We ran r²SCAN+rVV10 on In2Bi intermetallic in Fmmm and found that its electric field gradient V_zz at In is 1.46 ×10²¹ V/m², its asymmetry parameter of the electric field gradient at In is 0.59, its modulus of the indium nuclear quadrupole coupling e²Qq/h is 27.2 MHz, its maximum indium nuclear quadrupole resonance (NQR) frequency is 4.41 MHz, its electric field gradient V_zz at Bi is -24.8 ×10²¹ V/m² and its asymmetry parameter of the electric field gradient at Bi is 0.25.
When YHfRh2 in P4/mmm is calculated with r²SCAN, the electric field gradient V_zz at Rh is -0.74 ×10²¹ V/m² and the asymmetry parameter of the electric field gradient at Rh is 0.00.
We ran r²SCAN+U on RuCu2YCeSr2O10 in I4mm and found that its electric field gradient V_zz at Y is -0.58 ×10²¹ V/m², its asymmetry parameter of the electric field gradient at Y is 0.00, its electric field gradient V_zz at Ru is -12.1 ×10²¹ V/m², its asymmetry parameter of the electric field gradient at Ru is 0.00, its modulus of the ruthenium nuclear quadrupole coupling e²Qq/h is 134 MHz and its maximum ruthenium nuclear quadrupole resonance (NQR) frequency is 40.3 MHz.
We ran r²SCAN on VFeRuIr intermetallic in Pmmm and found that its electric field gradient V_zz at V is -0.88 ×10²¹ V/m², its asymmetry parameter of the electric field gradient at V is 0.61, its modulus of the vanadium nuclear quadrupole coupling e²Qq/h is 1.10 MHz, its maximum vanadium nuclear quadrupole resonance (NQR) frequency is 0.227 MHz, its electric field gradient V_zz at Fe is 2.22 ×10²¹ V/m² and its asymmetry parameter of the electric field gradient at Fe is 0.54.
We ran r²SCAN on HfRhIrGa intermetallic in I-4m2 and found that its electric field gradient V_zz at Ga is 0.70 ×10²¹ V/m², its asymmetry parameter of the electric field gradient at Ga is 0.00, its modulus of the gallium nuclear quadrupole coupling e²Qq/h is 2.91 MHz and its maximum gallium nuclear quadrupole resonance (NQR) frequency is 1.45 MHz.
We ran r²SCAN on LiAgSe in Pmn21 and found that its electric field gradient V_zz at Li is -0.046 ×10²¹ V/m², its asymmetry parameter of the electric field gradient at Li is 0.27, its modulus of the lithium nuclear quadrupole coupling e²Qq/h is 0.044 MHz, its maximum lithium nuclear quadrupole resonance (NQR) frequency is 0.022 MHz, its electric field gradient V_zz at Ag is 12.8 ×10²¹ V/m² and its asymmetry parameter of the electric field gradient at Ag is 0.35.
When Ta4Zr2C3As3 in C2/c is calculated with r²SCAN, the electric field gradient V_zz at Zr is -2.67 ×10²¹ V/m², the asymmetry parameter of the electric field gradient at Zr is 0.35, the modulus of the zirconium nuclear quadrupole coupling e²Qq/h is 11.3 MHz and the maximum zirconium nuclear quadrupole resonance (NQR) frequency is 3.32 MHz.
We ran r²SCAN on Ca2SrTeO6 in R-3 and found that its electric field gradient V_zz at Sr is 5.13 ×10²¹ V/m², its asymmetry parameter of the electric field gradient at Sr is 0.00, its modulus of the strontium nuclear quadrupole coupling e²Qq/h is 37.8 MHz, its maximum strontium nuclear quadrupole resonance (NQR) frequency is 6.30 MHz, its electric field gradient V_zz at Ca is 3.45 ×10²¹ V/m² and its asymmetry parameter of the electric field gradient at Ca is 0.00.